Computed values

With r2SCAN+rVV10, we obtain for Cs4Bi2CdCl12 (cesium bismuth cadmium chloride) in R-3m a nearest neighbours (Bi–Cl) of 2.58 Å, a nearest neighbours (Cd–Cl) of 2.59 Å and a nearest neighbours (Cs–Cl) of 3.71 Å. With r2SCAN+rVV10, we obtain for Ag2Al2Te3S in C2 a nearest neighbours (Al–S) of 2.28 Å, a nearest neighbours (Ag–S) of 2.55 Å and a nearest neighbours (Al–Te) of 2.61 Å. Calculations on NdBi2O4Br in P4/mmm with DFT (r2SCAN) yield a nearest neighbours (Bi–O) of 2.25 Å, a nearest neighbours (Nd–O) of 2.46 Å and a nearest neighbours (Bi–Br) of 3.51 Å. With r2SCAN+U, we obtain for SrCo2(PO4)2 in P-1 a nearest neighbours (P–O) of 1.51 Å, a nearest neighbours (Co–O) of 1.94 Å and a nearest neighbours (Sr–O) of 2.53 Å.